Simulation summary

formula & system & theory & remark & layer-9-to-layer-3 segregation energy, beneath-dimer-row position, negative values favour segregation [eV] & energy change on moving the atom from the ninth to the fourth layer, beneath a dimer row [eV] \\
\hline
clean Si(001)-(2×1) under +3.0% biaxial strain & neutral Ga atom on Si's site, 2.51 nm² slab cell & r2SCAN+rVV10 & this method missed its lab check; a bare dimer is flat rather than buckled in some state; a structure isn't fully relaxed; includes a rearrangement of the surface; on this stretched face a flat dimer may be lower; the reference has a trapped carrier, so it depends on that one's depth & -0.62 & -1.05 \\